When the As$_{\mathrm{O}}$ defect in baddeleyite-type HfO$_{2}$ (on the O site with 3 Hf neighbours at a mean 2.08 Å, net spin 0 μB at charge +1 and 1 μB at charge 0) is calculated with DD-r2SCAN (remark: it has rearranged away from the named sites; a lower electronic state was found; one charge is never the lowest (negative U); such values missed their lab check), the relaxation energy in charge state +1, from the equilibrium geometry of charge state 0 is 1.79 eV, the S (q = +1, from the q = 0 geometry) is 51, the effective phonon energy ħΩ in charge state +1, along the +1/0 configuration coordinate is 32 meV, the relaxation energy in charge state 0, from the equilibrium geometry of charge state +1 is 1.88 eV, the S (q = 0, from the q = +1 geometry) is 78 and the effective phonon energy ħΩ in charge state 0, along the +1/0 configuration coordinate is 21 meV.

When a neutral In atom interacting with a neutral Ir atom in vacuum (lowest electronic state found, positive if the Ir end is positive) is calculated with scalar-relativistic r2SCAN, the net electric dipole at a pair distance of 0.9 Å is 0.96 D, the net electric dipole at a pair distance of 1 Å is 1.92 D, the net electric dipole at a pair distance of 1.1 Å is 1.82 D, the net electric dipole at a pair distance of 1.2 Å is 1.37 D, the net electric dipole at a pair distance of 1.3 Å is 0.96 D and the net electric dipole at a pair distance of 1.4 Å is 0.47 D.

When the gas-phase dissociative ionization e⁻ + GeH2(NMe3) → GeH2⁺ (as loosely held pieces) + NMe3 + 2 e⁻ is calculated with B2GP-PLYP-D3(BJ)//ωB97X-D3(BJ) (remark: not checked against measurements), the reaction threshold energy from thermochemistry at 0 K is 10.01 eV.

We ran scalar-relativistic r2SCAN on a neutral Ar atom interacting with a neutral Pt atom in vacuum (lowest electronic state found, the interaction energy over the bare nuclei's repulsion) (remark: not checked against measurements; lacks spin-orbit coupling, which matters here) and found that its screening function φ(1 Å) is 0.00700, its screening function φ(1.1 Å) is 0.00486, its screening function φ(1.2 Å) is 0.00337, its screening function φ(1.3 Å) is 0.00232, its screening function φ(1.4 Å) is 0.00157 and its screening function φ(1.5 Å) is 0.00104.

When HgY (No. 221) (r2SCAN structure) is calculated with LAK + Boltzmann transport with a constant relaxation time (remark: the same calculation in r2SCAN missed its lab check on Hall coefficients for a constant mean free path; the mean Hall coefficient's sign depends on the scattering that is assumed), the ordinary Hall effect (OHE) coefficient at 295 K (weak field, negative for electrons) is -0.800 ×10⁻¹⁰ m³/C.

We ran r2SCAN+rVV10 on clean GaN(10$\bar{1}$0) with adsorbed BCl$_{3}$ (coverage 1.01 per nm², intact) (remark: at best metastable, as a reacted form is lower in r2SCAN+rVV10) and found that its q$_{ads}$ (Bader, net) is 0.03 e and its vacuum level shift upon adsorption is -0.55 eV.

When oxygen vacancy, low-density amorphous InGaZnO$_{4}$, 5.53 g/cc (168-atom sample no. 4) is calculated with HSE06 (relaxed in HSE06) + transition-state theory with r2SCAN prefactors (remark: a learned potential made the glass; not checked against measurements; corrected for the glass's own relaxation), the E$_{a}$ of defect diffusion in charge state +2, 100–400 °C is 1.30 eV and the log10 of the diffusion pre-exponential factor D$_{0}$ in cm²/s, charge state +2, 100 to 400 °C is -0.7.

We ran rev-vdW-DF2//r2SCAN+rVV10 on the etch step (*Si)3SiBr + HBr(g) → (*Si)2SiBr2 + *SiH (HBr breaking the Si-Si back bond) on H-covered Si(111) with one adatom bound to each topmost Si (1.15 nm² cell) (remark: not checked against measurements; other bonds change too) and found that its reaction energy from separated reactants to product is 0.35 eV.

When an F atom (bonded to N; one of 3 alike) of intact adsorbed NF3 on Ir(111)-(2×2)-O (θ = 1/4, fcc sites) (coverage 0.98 per nm²) is calculated with r2SCAN+rVV10 (remark: at best metastable, as a reacted form is lower), the fluorine–nitrogen bond length is 1.39 Å and the height relative to the topmost heavy atom of the surface before adsorption is 1.6 Å.

When C$_{2}$H$_{6}$O$_{2}$ binding to [Cu(H$_{2}$O)$_{6}$]²⁺ in water (giving [Cu(C$_{2}$H$_{6}$O$_{2}$)(H$_{2}$O)$_{5}$]²⁺ + H$_{2}$O) (ligand, in any protonation state: ethylene glycol) is calculated with ωB97M-V/C-PCM//B3LYP-D4 with no outer waters (remark: the same calculation in ωB97M-V/SMD missed its lab check), the log10 of the association constant at 25 °C is 0.7.

We ran HSE06 on r2SCAN+rVV10 geometries on w-ZnO:Mg with Mg at 16.7% of cation sites ((0001) film at +2% biaxial strain, one quasi-random Zn40Mg8O48 cell) (remark: this method missed its lab check) and found that its calculated band gap (counting any defect levels) is 3.0 eV.

We ran scalar-relativistic PBE0 on a neutral Ge atom interacting with a neutral Zr atom in vacuum (lowest electronic state found, head-on collision, by centre-of-mass energy) (remark: not checked against measurements) and found that its minimum approach distance at an energy of 1000 eV is 0.615 Å and its minimum approach distance at an energy of 3000 eV is 0.4353 Å.

When gaseous Zn(CH2CHCH2)(C2H5) is calculated with ωB97X-D3(BJ), the μ is 0.84 D.

When the Σ59 (7-13)[11-2] symmetric tilt grain boundary in fcc Cu is calculated with r2SCAN + Landauer transport (remark: this method missed its lab check), the RA product is 0.151 fΩ m², the mean electron reflectivity is 14.8 % and the Landauer G/A is 0.9786 ×10¹⁵ S/m².

We ran r2SCAN + harmonic transition-state theory on interstitial O diffusion in Ti$_{2}$N (No. 136) (in the fastest direction, along [001]) (remark: not checked against measurements; one saddle of the network is mostly a move of host atoms, with an assumed prefactor) and found that its log₁₀ D (D in m²/s) at 100 °C is -13.5, its log₁₀ D (D in m²/s) at 400 °C is -10.5, its log₁₀ D (D in m²/s) at 800 °C is -9.1, its diffusion E$_{a}$ (local Arrhenius slope, 400 °C) is 0.50 eV and its log₁₀ of the diffusivity prefactor in m²/s at 400 °C is -6.8.

When an O atom (in C3H9O3Si; bonded to H and O; accepting an H bond from O, donating an H bond to O) of the adsorbed product of the step O-SiMe3* + O3 → O-SiMe2(CH2-OOOH)* (earlier: SiMe3(NMe2) binds at O-H and loses NMe2 as HNMe2) on silanol-terminated SiO$_{2}$ (α-cristobalite, (101) face) with 4.9 single ≡Si–OH sites per nm² (coverage 0.61 per nm²) is calculated with r2SCAN ΔSCF on r2SCAN+rVV10 geometries (remark: not checked against measurements; the product may have lower forms), the initial-state O 1s CLS vs O bonded to O in O$_{3}$(g) is -0.66 eV.

We ran harmonic transition-state theory on r2SCAN+rVV10//rev-vdW-DF2 on CCCHCC(ads) → CHCC(ads) + C2(ads) on mixed-terminated (Al/Rh) RhAl(110) (remark: the same calculation in rev-vdW-DF2 missed its lab check on barriers) and found that its log10(k$_{f}$/s⁻¹) at 200 °C is -6.6, its log10(k$_{f}$/s⁻¹) at 300 °C is -3.2, its log10(k$_{f}$/s⁻¹) at 400 °C is -0.9 and its log10 k$_{b}$ (s⁻¹ per site, unit coverages) at 300 °C is 2.1.

We ran HSE06 on interstitial H near the interface of pseudomorphic Si0.75Ge0.25 on Si(001) (4.1 Å into the Si0.75Ge0.25 from interface 1, bonded to 1 Ge + 1 Si at charge +1, bonded to 1 Si at charge -1) (remark: one site in one model; this method missed its lab check) and found that its isotropic 29Si hyperfine splitting constant of the atom bearing the most spin density, in the 0 charge state is -117.1 MHz.

We ran ωB97M-V//ωB97X-D3(BJ) on the gas-phase dissociation EtNH2 → NHEt + H (parent molecule: ethylamine) (remark: not checked against measurements) and found that its bond cleavage energy at 0 K is 4.18 eV.

When a C atom (in C8H10O2Ru; bonded to 3 H and C; one of 2 alike) of the adsorbed product of the step Ru(dmbd)(CO)3 → Ru(dmbd)(CO)2* + CO* (dmbd = 2,3-dimethylbutadiene) on 0.25 ML O(hcp)/Ru(0001)-(2×2) (coverage 0.99 per nm²) is calculated with RPBE ΔSCF on r2SCAN+rVV10 geometries (remark: not checked against measurements; the product may have lower forms), the core-level C 1s binding-energy shift (relative to C bonded to 3 H and C in gaseous Ru(dmbd)(CO)3, after adding the adsorbate-free surface's work function) is -1.34 eV.

When tetragonal (P4mm) KNbO$_{3}$(001) sandwiched between short-circuited Au(001) electrodes (17 cation planes thick, ending in NbO2, fcc Au strained to fit the film, abrupt single-domain model) is calculated with LDA on r2SCAN+rVV10 geometries (remark: the same calculation in HSE06 missed its lab check; sensitive to the k-mesh; carriers spilled into the film in r2SCAN+rVV10, so barriers and fields reflect a pinned band edge, not the interface), the electron injection barrier at the electrode from which the polarization points away is -0.33 eV, the Φ$_{n}$ (P pointing toward the interface) is -0.37 eV, the Schottky barrier for holes Φ$_{Bp}$ (P away from the contact) is 1.84 eV and the hole injection barrier at the electrode to which the polarization points is 1.88 eV.

We ran r2SCAN on the N$_{\mathrm{Ge}}$–S$_{\mathrm{Ge}}$ complex in Ge (at the measured lattice, charge +1, C3v symmetry, atom: the defect's N, with 3 Ge as neighbours) and found that its on-site force constant along the stiffest axis (all other atoms fixed) is 15.7 eV/Å², its intermediate principal value of the onsite force-constant tensor Φ$_{ii}$ (all other atoms clamped) is 15.7 eV/Å² and its minimum principal value of the onsite force-constant tensor Φ$_{ii}$ (all other atoms clamped) is 3.19 eV/Å².

When a vanadium substituent on the Mo sublattice of unsupported monolayer 2H-MoS$_{2}$ is calculated with rev-vdW-DF2 (remark: not checked against measurements), the neutral-defect formation energy versus bcc V and bcc Mo is 0.31 eV.

We ran r2SCAN+rVV10 on the reaction Al* + 3 F* + Ga(NMe2)3(g) → Al vacancy + AlF2(NMe2)(g) + GaF(NMe2)2(g) at a top Al atom (originally bonded to 5 F) on α-AlF3(01-12) at its fivefold site (1.92 nm² cell) (remark: this method missed its lab check on which materials etch) and found that its overall reaction energy, normalised to the number of atoms removed is 5.85 eV.

When CH$_{2}$CCCCH$_{2}$(ads) → CH$_{2}$CCCCH(ads) + H(ads) on CoSi$_{2}$(110) with mixed Co/Si termination is calculated with RPBE//rev-vdW-DF2, the transition-state energy relative to the adsorbed reactant is 0.75 eV and the E$_{TS}$ relative to the gas-phase reactant is -1.11 eV.

When an O atom (bonded to 2 Ga and 1 Zn; 3.96 Å from the defect) at interstitial H (charge -1; as a hydroxyl; nearest metals Zn at 2.4 Å, Ga at 2.4 Å, Ga at 2.9 Å, Ga at 3.1 Å and Ga at 3.6 Å) in amorphous Ga-Zn oxide (Ga:Zn = 5:1) is calculated with r2SCAN (remark: not checked against measurements; a learned potential made the glass; metals trap two of the electrons, and in HSE06 such forms are almost never as stable as charge +1; includes a lasting rearrangement of the glass; without the cell's charged background, about 0.2 eV higher per unit of positive charge; with the core hole its sign may differ), the initial-state O 1s core-level shift (CLS) from the mean O binding energy in the defect-free film is -0.07 eV and the defect-induced initial-state shift in the O 1s binding energy of the same atom is 0.12 eV.

When a surface Al atom (bonded to 6 Ru and 3 Al, and to 2 C and Ru of the adsorbate; 0.1 Å below the adsorbate-free surface's top heavy atom) beside intact adsorbed tricarbonyl(2,3-dimethylbutadiene)ruthenium on bare RuAl(110) (coverage 1.00 per nm²) is calculated with r2SCAN on r2SCAN+rVV10 geometries (remark: at best metastable, as a reacted form is lower), the Bader charge on Al in the ground state is 2.07 e and the Al Bader charge (core-hole state, incl. hole charge) is 0.82 e.

When the gas-phase reaction Sc(NEtMe)3 + H2O → Sc(NEtMe)2(OH) + HNEtMe is calculated with PBE0-D3(BJ) (remark: not checked against measurements), the ΔH$_{rxn}$ at 298 K is -66.0 kJ/mol and the reaction entropy ΔS$_{r}$ (298 K, 1 bar) is 49 J/(mol K).

When the Ti$_{\mathrm{C}}$ defect in 3C-SiC (charge +2, Ti relaxed off the site, like an interstitial beside a vacancy, no free-carrier scattering, 1e20 defects/cm³) is calculated with r2SCAN + T-matrix and Boltzmann transport (remark: this method missed its lab check on dopants that give free carriers; may not be converged in the phonon mesh), the LTC at 300 K with the defect modelled solely by its mass difference ΔM is 303 W/m·K.

We ran PBE0-D3(BJ)//ωB97X-D3(BJ) on gaseous Se(vinyl) (name: vinylselenium) (remark: not checked against measurements; a ground state's spin is unsure) and found that its IE_ad (rearranged cation structure) is 8.49 eV.

We ran r2SCAN-D4//ωB97X-D3(BJ) on gaseous Mo(O)MeCl (name: chloro(methyl)oxomolybdenum) (remark: the singlet is spin-contaminated, so the true gap is probably about twice this) and found that its triplet-to-singlet electronic energy change is 0.24 eV.

We ran LDA on r2SCAN+rVV10 geometries on a free-standing (101) film of 8 cation layers cut from polar orthorhombic (Pca21) ZrO2 (polar axis c, at -3% biaxial strain, bare, faces named by its polarization as cut) (remark: not checked against measurements; the film left that phase as it relaxed, and what it became depends on the search) and found that its (E$_{slab}$ − N·E$_{bulk}$)/(2A), with E$_{bulk}$ at the same strain as the slab is 1.992 J/m^2, its ΔE vs. unstrained bulk m-phase (P21/c) is 611.3 meV per cation and its vacuum level difference between the polar faces (positive minus negative) is 0.00 eV.